encounter complex of CuCl and H2O en route to the oxidative-addition product CuH(OH)Cl in the gas phase, singlet by PBE0-D3(BJ)//ωB97X-D3(BJ) (remark: not checked against measurements) → enthalpy change from the free reactants at 298 K -106.4 kJ mol⁻¹
reactant complex of the gas-phase ligand exchange ScCp2Cl + AlH3 → ScHCp2 + AlH2Cl, singlet by PW6B95-D3(BJ)//ωB97X-D3(BJ) (remark: not checked against measurements) → enthalpy change from the free reactants at 298 K -84.2 kJ mol⁻¹
reactant complex of the gas-phase ligand exchange Ru(CH3)Cp(CO)2 + AlH3 → RuH(CH3)(CO)2 + AlH2Cp, singlet by PW6B95-D3(BJ)//ωB97X-D3(BJ) (remark: not checked against measurements) → enthalpy change from the free reactants at 298 K -50.9 kJ mol⁻¹
the reactant complex of the gas-phase reaction Si(OCH3)3(CH2CH2CH3) + SiF(OH)(OSiH3)2 → Si(OCH3)2(CH2CH2CH3)(OSiF(OSiH3)2) + CH3OH, singlet; second reactant: a molecular model of a silanol beside a fluoride; surface modeled: silica by ωB97M-V//ωB97X-D3(BJ) (remark: not checked against measurements) → enthalpy change from the free reactants at 298 K -54.2 kJ mol⁻¹
reactant complex of the gas-phase reaction HfCpCl3 + SiF(OH)(OSiH3)2 → Hf(OSiF(OSiH3)2)CpCl2 + HCl, singlet; second reactant: a molecular model of a silanol beside a fluoride; surface modeled: silica by PBE0-D3(BJ)//ωB97X-D3(BJ) (remark: not checked against measurements) → enthalpy change from the free reactants at 298 K -53.1 kJ mol⁻¹
intermediate in the gas-phase ligand metathesis ScCl3 + Al(C2H5)3 → Sc(C2H5)Cl2 + Al(C2H5)2Cl, singlet, with both the old and the new bonds by ωB97M-V//ωB97X-D3(BJ) (remark: not checked against measurements) → enthalpy change from the free reactants at 298 K -150.9 kJ mol⁻¹
the reactant complex of the gas-phase abstraction GeCl2 + SiH3 → GeCl + SiH3Cl, doublet by PBE0-D3(BJ)//ωB97X-D3(BJ) (remark: not checked against measurements) → enthalpy change from the free reactants at 298 K -122.7 kJ mol⁻¹
product complex in the MoO2Cl + SiH3Cl abstraction channel of the gas-phase MoO2Cl2 + SiH3 reaction, doublet by ωB97M-V//ωB97X-D3(BJ) (remark: not checked against measurements) → enthalpy change from the free reactants at 298 K -118.1 kJ mol⁻¹
prereaction complex for gas-phase formation of Mo(CH3O)Cl4 and HCl from MoCl5 and CH3OH by protonolysis, doublet by r2SCAN-D4//ωB97X-D3(BJ) (remark: not checked against measurements) → enthalpy change from the free reactants at 298 K -67.4 kJ mol⁻¹
pre-reaction complex for the gas-phase abstraction reaction WOCl4 + SiCl3 → WOCl3 + SiCl4, doublet by ωB97M-V//ωB97X-D3(BJ) (remark: not checked against measurements; strong spin-orbit coupling is left out) → enthalpy change from the free reactants at 298 K -23.9 kJ mol⁻¹
pre-reaction adduct for gas-phase formation of Mo(OH)Cl4 and SiCl(OSiH3)3 from MoCl5 and Si(OH)(OSiH3)3, doublet; second reactant: a molecular model of a lone silanol; surface modeled: silica by PW6B95-D3(BJ)//ωB97X-D3(BJ) (remark: not checked against measurements) → enthalpy change from the free reactants at 298 K -78.8 kJ mol⁻¹
product complex in the RuF4 + SiCl3F abstraction channel of the gas-phase RuF5 + SiCl3 reaction, quintet by PBE0-D3(BJ)//ωB97X-D3(BJ) (remark: not checked against measurements) → enthalpy change from the free reactants at 298 K -404.6 kJ mol⁻¹
the reactant complex of the gas-phase reaction MoCl5 + Si(NH2)(OSiH3)3 → Mo(NH2)Cl4 + SiCl(OSiH3)3, doublet; second reactant: a molecular model of an amino group on oxide; surface modeled: silicon oxynitride by ωB97M-V//ωB97X-D3(BJ) (remark: not checked against measurements) → enthalpy change from the free reactants at 298 K -101.7 kJ mol⁻¹
post-reaction complex of the gas-phase protolysis Rh(CH2CHCH2)3 + HCOOH → Rh(CH2CHCH2)2(HCOO) + CH3CHCH2, singlet by ωB97M-V//ωB97X-D3(BJ) (remark: not checked against measurements) → enthalpy change from the free reactants at 298 K -59.4 kJ mol⁻¹
entrance-channel complex for H2O(g) + Si(O)(OSiH3)2(g) → Si(OH)2(OSiH3)2(g), singlet; second reactant: a molecular model of a silanone, which is an Si=O; surface modeled: silica by PBE0-D3(BJ)//ωB97X-D3(BJ) (remark: not checked against measurements) → enthalpy change from the free reactants at 298 K -88.4 kJ mol⁻¹
product complex of the gas-phase reaction CH3CH2OH + Si(OH)3(Si(OH)3) → SiH(OH)3 + Si(OH)3(OCH2CH3), singlet; second reactant: a molecular model of an oxygen vacancy, which is an Si-Si bond; surface modeled: silica by PBE0-D3(BJ)//ωB97X-D3(BJ) (remark: not checked against measurements) → enthalpy change from the free reactants at 298 K -175.3 kJ mol⁻¹
intermediate in the gas-phase ligand metathesis Al(CH3)3 + AlI3 → Al(CH3)2I + Al(CH3)I2, singlet, with both the old and the new bonds by ωB97M-V//ωB97X-D3(BJ) (remark: not checked against measurements) → enthalpy change from the free reactants at 298 K -105.6 kJ mol⁻¹
reactant complex of the gas-phase ligand exchange Pt(CH3)3Cp + AlH3 → PtH(CH3)2Cp + AlH2(CH3), singlet by PBE0-D3(BJ)//ωB97X-D3(BJ) (remark: not checked against measurements) → enthalpy change from the free reactants at 298 K -83.4 kJ mol⁻¹
the product complex of the gas-phase protolysis Hf(CH3O)4 + HCl → Hf(CH3O)3Cl + CH3OH, singlet by PBE0-D3(BJ)//ωB97X-D3(BJ) (remark: not checked against measurements) → enthalpy change from the free reactants at 298 K -93.4 kJ mol⁻¹
product complex of the gas-phase ligand exchange Ru(Me-amd)2(CO)2 + AlH3 → RuH(Me-amd)(CO)2 + AlH2(Me-amd), singlet; Me-amd: N,N'-dimethylacetamidinate by ωB97M-V//ωB97X-D3(BJ) (remark: not checked against measurements) → enthalpy change from the free reactants at 298 K -257.1 kJ mol⁻¹
pre-reactive complex in the gas-phase reaction of MoCl4 with (CH3)3CNH2 forming Mo((CH3)3CNH)Cl3 and HCl, triplet by PBE0-D3(BJ)//ωB97X-D3(BJ) (remark: not checked against measurements) → enthalpy change from the free reactants at 298 K -109.0 kJ mol⁻¹
reactant complex of the gas-phase abstraction Ru(cymene)(chd) + OH → Ru(cyclo[C(C(CH3)2)CHCHC(CH3)CHCH])(chd) + H2O, doublet; chd: 1,3-cyclohexadiene, cymene: p-cymene by PBE0-D3(BJ)//ωB97X-D3(BJ) (remark: not checked against measurements) → enthalpy change from the free reactants at 298 K -131.1 kJ mol⁻¹
product complex of the gas-phase ligand exchange Rh(C2H4)2(acac) + Al(CH3)3 → Rh(C2H4)2(CH3) + Al(acac)(CH3)2, singlet; acac: acetylacetonate by r2SCAN-D4//ωB97X-D3(BJ) (remark: not checked against measurements) → enthalpy change from the free reactants at 298 K -148.9 kJ mol⁻¹
pre-reaction complex of the gas-phase reaction Si(OCH3)3(CH2CH2CH3) + Si(OH)(NH2)3 → Si(NH2)3(OSi(OCH3)2(CH2CH2CH3)) + CH3OH, singlet; second reactant: a molecular model of a silanol on nitride; surface modeled: silicon nitride by PW6B95-D3(BJ)//ωB97X-D3(BJ) (remark: not checked against measurements) → enthalpy change from the free reactants at 298 K -30.1 kJ mol⁻¹